Simulation summary

La3YBi4 (Cmmm, orthorhombic)
functional: DFT-r2SCAN
formation energy from the elements: -1.26 eV atom⁻¹

ordered Hf0.25Zr0.75O2 (Pm, monoclinic)
functional: DFT-r2SCAN
remark: doubtful: two programs disagree under PBEsol
formation energy from the elements: -3.67 eV atom⁻¹

SrLaPt2P2 (P-3m1)
functional: vdW-DF2
remark: doubtful: it includes the strain energy of another functional's geometry
formation energy from the elements: -1.23 eV atom⁻¹

W2NbC2Si (Cm)
functional: DFT-PBEsol
formation energy from the elements: 0.09 eV atom⁻¹

Sc4In2AsTe (Cmmm, orthorhombic)
functional: DFT (LDA)
remark: doubtful: it includes the strain energy of another functional's geometry
formation energy from the elements: -0.73 eV atom⁻¹

TaPd6In (P4/mmm, tetragonal)
functional: SCAN
remark: doubtful: it includes the strain energy of another functional's geometry
formation energy from the elements: -0.55 eV atom⁻¹

ordered KTa0.5Nb0.5O3 (Imm2, orthorhombic)
functional: DFT-PBEsol
formation energy from the elements: -2.67 eV atom⁻¹

Mg3CuGa3Ge2 (P-62m, hexagonal)
functional: DFT-PBEsol
formation energy from the elements: -0.17 eV atom⁻¹

Zr4FeNi (P4/mmm, tetragonal)
functional: DFT-PBEsol
formation energy from the elements: -0.18 eV atom⁻¹

ordered WOI3.5Br0.5 (P1, triclinic)
functional: BEEF-vdW
formation energy from the elements: -0.80 eV atom⁻¹

HfMoZrCN2 (Cmcm, orthorhombic)
functional: r²SCAN+SOC
formation energy from the elements: -1.10 eV atom⁻¹

AlB4P5 (R3m, rhombohedral)
functional: DFT-PBEsol
formation energy from the elements: -0.29 eV atom⁻¹

LaInSe2 (Pmn21, orthorhombic)
functional: DFT-HSE06
formation energy from the elements: -1.52 eV atom⁻¹

Ti6InPb (Pm-3, cubic)
functional: N12
formation energy from the elements: -0.12 eV atom⁻¹

La2Pd2GaAs (P-6m2, hexagonal)
functional: DFT-HSE06
remark: doubtful: it includes the strain energy of another functional's geometry
formation energy from the elements: -1.19 eV atom⁻¹

Na2Bi2O2SSe (P4mm)
functional: BEEF-vdW
formation energy from the elements: -0.98 eV atom⁻¹

CdSnSeTe (P3m1, trigonal)
functional: DFT-r2SCAN
remark: doubtful: it includes the strain energy of another functional's geometry
formation energy from the elements: -0.34 eV atom⁻¹

ScTeH (P-6m2, hexagonal)
functional: DFT-HSE06
formation energy from the elements: -1.08 eV atom⁻¹

SrAu2Al3 (P6/mmm, hexagonal)
functional: DFT-HSE06
formation energy from the elements: -0.55 eV atom⁻¹

ScIr2NiB (P4/mmm, tetragonal)
functional: DFT-r2SCAN
formation energy from the elements: -0.69 eV atom⁻¹

LuScCF2 (C2/m)
functional: r²SCAN+D3(BJ)
formation energy from the elements: -2.69 eV atom⁻¹

ZnTl2SnSb4 (I-42m)
functional: DFT-PBEsol
formation energy from the elements: 0.09 eV atom⁻¹

C15b MgLaNi4
functional: r²SCAN+rVV10
formation energy from the elements: -0.25 eV atom⁻¹

TaRhNi4 (F-43m)
functional: BLYP
formation energy from the elements: -0.27 eV atom⁻¹